DFT results

Crystal  Case  Functional  Remark  Shortest Cu-Cu bond distance [Å]  Length of the longest copper–copper bond [Å]  Cu(surface)-Ta(adsorbate) bond distance [Å]
pristine Cu(111)  surface Cu atom (bonded to 9 Cu, and to Ta of the adsorbate; 0.1 Å above the adsorbate-free surface's top heavy atom) beside the adsorbed product of the step Ta(NMe2)5 → Ta(NMe2)4* + NMe2*, at a coverage of 1.14/nm²  r²SCAN+rVV10  the product may have lower forms  2.49  2.60  3.39